Crystal & Case & Theory & Remark & Core-level N 1s binding-energy shift (relative to N bonded to 2 C and Ta in gaseous Ta(NMe2)5, the mean over its unlike such atoms) [eV] \\
\hline
a-SiO₂ (4.1 OH/nm²) & N atom (in C10H31N5Ta; bonded to H, 2 C and Ta) of reacted Ta(NMe2)5 (turned into C10H31N5Ta (with H from the slab, on O)), surface concentration Γ = 0.69 nm⁻² & HSE06 ΔSCF on r2SCAN+rVV10 geometries & not checked against measurements; one small patch, and a learned potential made the glass; the surface is metastable, as it has a lower form; other products may be lower & 2.10 \\